First-principles data

crystal  case  method  remark  result
gaseous SbMe  name: methylantimony  ωB97X-D3(BJ)  -  Hirshfeld atomic charge of Sb 0.10 e; Hirshfeld charge on the CH₃ ligand -0.10 e; net Hirshfeld spin population at the Sb site 1.88; Hirshfeld spin population on the methyl ligand 0.12
gaseous SbOF2⁺  triplet, cation of: difluorooxoantimony  ωB97X-D3(BJ)  a ground state's spin is unsure  Hirshfeld atomic charge of Sb 1.07 e; Hirshfeld atomic charge of O 0.26 e; q_Hirshfeld per F atom -0.17 e; net Hirshfeld spin population at the Sb site 0.01; net Hirshfeld spin population at the O site 1.98; Hirshfeld spin population on each F atom 0.01
gaseous SbO(OH)  name: hydroxooxoantimony  ωB97X-D3(BJ)  -  Hirshfeld atomic charge of Sb 0.63 e; Hirshfeld charge q of the O atom bonded only to the central Sb -0.46 e; Hirshfeld charge of the hydroxo ligand -0.18 e
gaseous SbH2(tBu)  name: (tert-butyl)dihydridoantimony  ωB97X-D3(BJ)  -  Hirshfeld atomic charge of Sb 0.18 e; Hirshfeld charge per terminal H on the central Sb atom -0.06 e; Hirshfeld charge of the tBu ligand -0.05 e